First-principles data

- P63/mmc WB2(0001) on P21/c Ca3WO6(010): r²SCAN+rVV10 with HSE06 band edges (remark: this method failed a lab check: a barrier's change between two metals on one substrate) electron injection barrier 0.47 eV, hole injection barrier 4.15 eV
- hexagonal Ti2AlC(0001)/tetragonal CdZnTe2(100) [zincblende (110)] Schottky contact: r²SCAN+rVV10 with HSE06 band edges (remark: this method failed a lab check: a barrier's change between two metals on one substrate) electron injection barrier 0.22 eV, hole injection barrier 1.31 eV
- Pa-3 CuS2(100) on C2/c Ba2ZnO3(001): r²SCAN+rVV10 with HSE06 band edges (remark: this method failed a lab check: a barrier's change between two metals on one substrate) electron injection barrier 1.78 eV, hole injection barrier 2.69 eV
- cubic Mo(110)/tetragonal LaCuOS(001) Schottky contact: r²SCAN+rVV10 with HSE06 band edges (remark: this method failed a lab check: a barrier's change between two metals on one substrate) electron injection barrier 1.07 eV, hole injection barrier 1.78 eV
- ZrH/AlGaN2(10-10) Schottky contact: r²SCAN with HSE06 band edges (remark: this method failed its lab check) electron injection barrier 1.43 eV, hole injection barrier 2.75 eV
- K-terminated cubic perovskite-structured KMgF3(001) covered by W(110): r²SCAN+rVV10 with HSE06 band edges electron injection barrier 5.75 eV
- LaIr2/AlGaN2(10-10) Schottky contact: r²SCAN with HSE06 band edges (remark: this method failed its lab check) electron injection barrier 2.55 eV, hole injection barrier 1.63 eV
- wurtzite-structured ZnO(10−10) covered by Rh(001): r²SCAN+rVV10 with HSE06 band edges electron injection barrier 0.48 eV
- scheelite-structured PbWO4(101) covered by Cu(111): r²SCAN+rVV10 with HSE06 band edges electron injection barrier 1.98 eV
- I4/mmm NbGa3(001) on I-42m Cu2ZnGeS4(001): r²SCAN+rVV10 with HSE06 band edges (remark: this method failed a lab check: a barrier's change between two metals on one substrate) electron injection barrier 0.17 eV, hole injection barrier 1.49 eV
- Ta(110)/monolayer GeSe: r²SCAN+rVV10 with HSE06 band edges (remark: the sheet didn't stay whole; this method failed a lab check: a barrier's change between two contacts, against spectra) electron injection barrier 1.127 eV, hole injection barrier 0.743 eV
- AuPb2/β-Ga2O3(001) Schottky contact: r²SCAN with HSE06 band edges (remark: this method failed its lab check) electron injection barrier 1.15 eV, hole injection barrier 3.03 eV
- YNi/GaN(10-10) Schottky contact: r²SCAN with HSE06 band edges (remark: this method failed its lab check) electron injection barrier 1.12 eV, hole injection barrier 2.03 eV
- ScSi/Si(111) Schottky contact, with N segregation: r²SCAN with HSE06 band edges (remark: this method failed its lab check) electron injection barrier 0.39 eV, hole injection barrier 0.72 eV
- cubic PdCu3(110)/cubic CdF2(110) Schottky contact: r²SCAN+rVV10 with HSE06 band edges (remark: this method failed a lab check: a barrier's change between two metals on one substrate) electron injection barrier 0.63 eV, hole injection barrier 4.59 eV
- WIr/ZnO(0001) Schottky contact: r²SCAN with HSE06 band edges (remark: this method failed its lab check) electron injection barrier -0.47 eV, hole injection barrier 2.97 eV
- cubic CoS2(100)/cubic ZrOS(100) Schottky contact: r²SCAN+rVV10 with HSE06 band edges (remark: this method failed a lab check: a barrier's change between two metals on one substrate) electron injection barrier 1.78 eV, hole injection barrier 1.70 eV
- P-62m Pd2Si(0001) on Pnma CaSc2O4(100): r²SCAN+rVV10 with HSE06 band edges (remark: this method failed a lab check: a barrier's change between two metals on one substrate) electron injection barrier 2.38 eV, hole injection barrier 2.81 eV
- amorphous Ta0.7Ho0.3O2.2/Ge: r²SCAN with hybrid band edges (remark: a learned potential made the glass; this method failed its lab check; 4f levels left out) band offset CBM(Ta0.7Ho0.3O2.2) − CBM(Ge) 1.82 eV, band offset VBM(Ge) − VBM(Ta0.7Ho0.3O2.2) 3.329 eV
- Zr6FeAl2/β-Ga2O3(001) Schottky contact: r²SCAN with HSE06 band edges (remark: this method failed its lab check) electron injection barrier -0.12 eV, hole injection barrier 4.31 eV
- Pd(111) on Si-ended La2SiO5(010) (X1 oxyorthosilicate structure): r²SCAN+rVV10 with HSE06 band edges electron injection barrier 3.06 eV
- Ag(111) on MgGa2O4(001) (spinel structure): r²SCAN+rVV10 with HSE06 band edges electron injection barrier 1.58 eV
- HfW2/c-BN(110) Schottky contact: r²SCAN with HSE06 band edges (remark: this method failed its lab check) electron injection barrier 3.36 eV, hole injection barrier 2.42 eV
- trigonal Ta2N(0001)/tetragonal TeO2(100) Schottky contact: r²SCAN+rVV10 with HSE06 band edges (remark: this method failed a lab check: a barrier's change between two metals on one substrate) electron injection barrier 1.20 eV, hole injection barrier 2.93 eV